r²SCAN predicts that cleavage on the (10-10) plane of Pd2Si [P-62m] (Fe2P-type structure) (remark: this method missed its lab check; may depend on the slab's thickness; the slab may have begun to change phase, so it may depend on the thickness; leaves out plastic flow and lattice trapping) has a Griffith mode-I fracture toughness (lowest over the crack front's directions) of 0.63 MPa m^0.5 and a Griffith mode-I fracture toughness (highest over the crack front's directions) of 0.74 MPa m^0.5.
r²SCAN-D4 on a saddle from the learned potential OrbMol-v2 predicts that the gas-phase abstraction Ru(C2H5)Cp(CO)2 + O → Ru(CH3CH)Cp(CO)2 + OH (remark: not checked against measurements; DFT didn't confirm this saddle) has a transition-state electronic energy relative to the separated reactants (triplet path, step 2 of 2) of -59.4 kJ/mol.